Computed values

An O atom (bonded to 2 In and 2 Ga; 2.41 Å from the defect) at interstitial H (charge -1; as a hydroxyl; nearest metals Zn at 2.3 Å, Ga at 2.3 Å, In at 2.6 Å, Ga at 2.7 Å and Ga at 3.2 Å) in InGaZnO4 in the amorphous state was studied in LAK on r²SCAN geometries (remark: such values missed their lab check; a learned potential made the glass; it may ionize in a larger cell; metals trap two of the electrons, and in HSE06 such forms are almost never as stable as charge +1; includes a lasting rearrangement of the glass), where its quadrupole coupling C_Q of ¹⁷O equals -2.44 MHz.